* amorphous Ga-Zn oxide (Ga:Zn = 1:2), Zn atom (bonded to 4 O; 3.52 Å from the defect) at interstitial H (charge +1; as a hydroxyl; nearest metals Ga at 2.5 Å, Zn at 2.5 Å, Zn at 2.8 Å, Ga at 3.0 Å and Zn at 3.3 Å): LAK on r2SCAN geometries (remark: such values missed their lab check; a learned potential made the glass; includes a lasting rearrangement of the glass) ⁶⁷Zn NQCC (C_Q) 34.2 MHz
* amorphous mixed oxide of indium, gallium and zinc in the atomic proportions 2:1:3, Zn atom (bonded to 4 O; 3.82 Å from the defect) at an O vacancy (charge 0; the missing O was bonded to 2 In, 1 Ga and 1 Zn; nearest metals In at 1.7 Å, Zn at 1.9 Å, Ga at 2.1 Å, In at 2.7 Å and Zn at 3.7 Å): r2SCAN (remark: such values missed their lab check; a learned potential made the glass) ⁶⁷Zn NQCC (C_Q) -21.8 MHz, asymmetry parameter η of the electric field gradient tensor 0.62
* amorphous mixed oxide of indium, gallium and zinc in the atomic proportions 1:3:2, Zn atom (bonded to 4 O; to 5 O without the defect; 2.53 Å from the defect) at an O vacancy (charge +2; the missing O was bonded to 1 In, 1 Ga and 2 Zn; nearest metals Ga at 2.0 Å, Zn at 2.1 Å, Zn at 2.5 Å, In at 2.7 Å and Ga at 3.5 Å): LAK on r2SCAN geometries (remark: such values missed their lab check; a learned potential made the glass; includes a lasting rearrangement of the glass) ⁶⁷Zn NQCC (C_Q) -18.9 MHz
* amorphous mixed oxide of indium, gallium and zinc in the atomic proportions 1:3:6, Zn atom (bonded to 4 O; to 5 O without the defect; 3.80 Å from the defect) at an O vacancy with one H 2.4 Å away (charge -1; as H on metal; the missing O was bonded to 2 In, 1 Ga and 1 Zn; the metals nearest to the vacant site are In at 1.7 Å, Ga at 1.9 Å, Zn at 2.3 Å, In at 2.6 Å and Zn at 3.4 Å): r2SCAN (remark: such values missed their lab check; a learned potential made the glass; it may ionize in a larger cell; metals trap two of the electrons, and in HSE06 such forms are almost never as stable as charge +1) ⁶⁷Zn NQCC (C_Q) 18.0 MHz, asymmetry parameter η of the electric field gradient tensor 0.84
* amorphous In-Ga-Zn oxide (In:Ga:Zn = 1:2:1), Zn atom (bonded to 4 O at 1.92 to 1.99 Å), defect-free, quenched sample 5: r2SCAN (remark: such values missed their lab check; a learned potential made the glass) ⁶⁷Zn NQCC (C_Q) 17.3 MHz, asymmetry parameter η of the electric field gradient tensor 0.28
* amorphous In-Ga-Zn oxide (In:Ga:Zn = 3:2:1), Zn atom (bonded to 5 O; 3.55 Å from the defect) at interstitial H (charge +1; as a hydroxyl; nearest metals Ga at 2.4 Å, Ga at 2.6 Å, Ga at 2.6 Å, In at 2.6 Å and In at 2.9 Å): HSE06 on r2SCAN geometries (remark: such values missed their lab check; a learned potential made the glass) ⁶⁷Zn NQCC (C_Q) -10.2 MHz
* Ga-Zn-O in the amorphous phase (Ga:Zn at. ratio 1:1), Zn atom (bonded to 5 O at 1.94 to 2.16 Å), no defects, quench #8: r2SCAN (remark: such values missed their lab check; a learned potential made the glass) ⁶⁷Zn NQCC (C_Q) 19.5 MHz, asymmetry parameter η of the electric field gradient tensor 0.55
* amorphous mixed oxide of indium, gallium and zinc in the atomic proportions 5:1:3, Zn atom (neighbours O at 1.93, 1.94 and 1.96 Å; H at 1.70 Å; nearest metal In at 2.96 Å; 1.7 Å from the defect) at interstitial H (charge -1; as H on metal; nearest metals Zn at 1.7 Å, In at 1.9 Å, Zn at 2.5 Å, Ga at 2.9 Å and In at 3.2 Å): r2SCAN (remark: such values missed their lab check; a learned potential made the glass; usually not the lowest form at this charge) ⁶⁷Zn NQCC (C_Q) 19.1 MHz, asymmetry parameter η of the electric field gradient tensor 0.32
* In-Zn-O in the amorphous phase (In:Zn at. ratio 5:1), Zn atom (bonded to 4 O at 1.91 to 2.01 Å), no defects, quench #6: HSE06 on r2SCAN geometries (remark: such values missed their lab check; a learned potential made the glass) ⁶⁷Zn NQCC (C_Q) 19.0 MHz
* amorphous mixed oxide of indium, gallium and zinc in the atomic proportions 3:1:1, Zn atom (neighbours O at 1.92, 1.98 and 1.99 Å; H at 1.63 Å; nearest metal In at 3.15 Å; 1.63 Å from the defect) at interstitial H (charge -1; as H on metal; nearest metals Zn at 1.6 Å, In at 1.9 Å, In at 2.3 Å, Zn at 3.0 Å and Zn at 3.5 Å): HSE06 on r2SCAN geometries (remark: such values missed their lab check; a learned potential made the glass; usually not the lowest form at this charge) ⁶⁷Zn NQCC (C_Q) 17.3 MHz, asymmetry parameter η of the electric field gradient tensor 0.54
* non-crystalline InGaZnO$_{4}$, Zn atom (bonded to 5 O; 3.72 Å from the defect) at an O vacancy with one H 3.4 Å away (charge -1; as H on metal; the missing O was bonded to 3 In and 1 Ga; the metals nearest to the vacant site are Ga at 1.5 Å, Zn at 1.9 Å, Ga at 2.2 Å, Zn at 3.2 Å and Ga at 3.3 Å): LAK on r2SCAN geometries (remark: such values missed their lab check; a learned potential made the glass; metals trap two of the electrons, and in HSE06 such forms are almost never as stable as charge +1) ⁶⁷Zn NQCC (C_Q) -4.3 MHz
* In-Zn-O in the amorphous phase (In:Zn at. ratio 1:5), Zn atom (bonded to 4 O at 1.95 to 2.03 Å), no defects, quench #5: r2SCAN (remark: such values missed their lab check; a learned potential made the glass) ⁶⁷Zn NQCC (C_Q) 18.7 MHz, asymmetry parameter η of the electric field gradient tensor 0.76
* amorphous In-Zn oxide (In:Zn = 2:1), Zn atom (bonded to 4 O at 1.89 to 2.01 Å), defect-free, quenched sample 5: HSE06 on r2SCAN geometries (remark: such values missed their lab check; a learned potential made the glass) ⁶⁷Zn NQCC (C_Q) 22.0 MHz
* amorphous mixed oxide of indium, gallium and zinc in the atomic proportions 1:1:2, Zn atom (bonded to 4 O; 2.85 Å from the defect) at an O vacancy holding two H (charge +2; as one H on metal and a hydroxyl; the missing O was bonded to 1 In, 1 Ga and 2 Zn; nearest metals Zn at 2.0 Å, Zn at 2.0 Å, In at 2.2 Å, Ga at 2.4 Å and Zn at 3.4 Å): r2SCAN (remark: such values missed their lab check; a learned potential made the glass) ⁶⁷Zn NQCC (C_Q) 30.7 MHz, asymmetry parameter η of the electric field gradient tensor 0.75
* amorphous In-Ga-Zn oxide (In:Ga:Zn = 1:1:4), Zn atom (bonded to 4 O at 1.95 to 1.96 Å), defect-free, quenched sample 5: HSE06 on r2SCAN geometries (remark: such values missed their lab check; a learned potential made the glass) ⁶⁷Zn NQCC (C_Q) -13.0 MHz
* In-Zn-O in the amorphous phase (In:Zn at. ratio 1:2), Zn atom (bonded to 4 O; 3.06 Å from the defect) at an O vacancy (charge +2; the missing O was bonded to 2 In and 2 Zn; nearest metals In at 2.4 Å, Zn at 2.5 Å, Zn at 2.7 Å, In at 2.8 Å and Zn at 2.9 Å): r2SCAN (remark: such values missed their lab check; a learned potential made the glass; includes a lasting rearrangement of the glass) ⁶⁷Zn NQCC (C_Q) 11.0 MHz, asymmetry parameter η of the electric field gradient tensor 0.72
* Ga-Zn-O in the amorphous phase (Ga:Zn at. ratio 2:1), Zn atom (neighbours O at 1.94, 2.02 and 2.10 Å; H at 1.63 Å; nearest metal Ga at 2.86 Å; 1.63 Å from the defect) at an O vacancy holding two H (charge +2; as one H on metal and a hydroxyl; the missing O was bonded to 2 Ga and 2 Zn; nearest metals Ga at 1.9 Å, Zn at 1.9 Å, Ga at 2.4 Å, Zn at 2.5 Å and Zn at 3.3 Å): HSE06 on r2SCAN geometries (remark: such values missed their lab check; a learned potential made the glass) ⁶⁷Zn NQCC (C_Q) 25.2 MHz, asymmetry parameter η of the electric field gradient tensor 0.37
* Ga-Zn-O in the amorphous phase (Ga:Zn at. ratio 1:5), Zn atom (bonded to 4 O; 3.34 Å from the defect) at an O vacancy holding one H (charge +1; as H on metal; the missing O was bonded to 1 Ga and 3 Zn; nearest metals Zn at 1.7 Å, Zn at 2.1 Å, Zn at 2.2 Å, Ga at 3.0 Å and Zn at 3.4 Å): r2SCAN (remark: such values missed their lab check; a learned potential made the glass; the sign means little, as η is near 1) ⁶⁷Zn NQCC (C_Q) 20.8 MHz, asymmetry parameter η of the electric field gradient tensor 0.92
* amorphous mixed oxide of indium, gallium and zinc in the atomic proportions 5:1:6, Zn atom (bonded to 4 O; 3.30 Å from the defect) at an O vacancy (charge 0; the missing O was bonded to 2 In and 1 Ga; nearest metals In at 1.6 Å, Ga at 1.7 Å, In at 2.4 Å, Zn at 3.3 Å and In at 3.6 Å): HSE06 on r2SCAN geometries (remark: such values missed their lab check; a learned potential made the glass; it may ionize in a larger cell) ⁶⁷Zn NQCC (C_Q) 31.7 MHz
* amorphous mixed oxide of indium, gallium and zinc in the atomic proportions 4:2:3, Zn atom (bonded to 4 O; 3.86 Å from the defect) at interstitial H (charge +1; as a hydroxyl; nearest metals In at 2.6 Å, In at 2.7 Å, In at 2.8 Å, In at 2.9 Å and Ga at 3.1 Å): r2SCAN (remark: such values missed their lab check; a learned potential made the glass) ⁶⁷Zn NQCC (C_Q) 9.0 MHz, asymmetry parameter η of the electric field gradient tensor 0.56
* amorphous In-Ga-Zn oxide (In:Ga:Zn = 4:1:1), Zn atom (bonded to 4 O at 1.97 to 2.02 Å), defect-free, quenched sample 5: r2SCAN (remark: such values missed their lab check; a learned potential made the glass) ⁶⁷Zn NQCC (C_Q) 8.7 MHz, asymmetry parameter η of the electric field gradient tensor 0.64
* In-Zn-O in the amorphous phase (In:Zn at. ratio 1:3), Zn atom (bonded to 4 O at 1.94 to 2.04 Å), no defects, quench #7: r2SCAN (remark: such values missed their lab check; a learned potential made the glass) ⁶⁷Zn NQCC (C_Q) 17.8 MHz, asymmetry parameter η of the electric field gradient tensor 0.54
* amorphous In-Zn oxide (In:Zn = 1:1), Zn atom (bonded to 5 O at 2.00 to 2.17 Å), defect-free, quenched sample 6: r2SCAN (remark: such values missed their lab check; a learned potential made the glass; the sign means little, as η is near 1) ⁶⁷Zn NQCC (C_Q) -16.6 MHz, asymmetry parameter η of the electric field gradient tensor 0.90
* amorphous mixed oxide of indium, gallium and zinc in the atomic proportions 2:1:1, Zn atom (bonded to 3 O; 3.90 Å from the defect) at an O vacancy holding one H (charge -1; as H on metal; the missing O was bonded to 1 In, 1 Ga and 1 Zn; nearest metals Ga at 1.5 Å, In at 1.9 Å, Zn at 2.4 Å, Ga at 3.4 Å and Ga at 3.6 Å): LAK on r2SCAN geometries (remark: such values missed their lab check; a learned potential made the glass; it may ionize in a larger cell; metals trap two of the electrons, and in HSE06 such forms are almost never as stable as charge +1) ⁶⁷Zn NQCC (C_Q) 52.3 MHz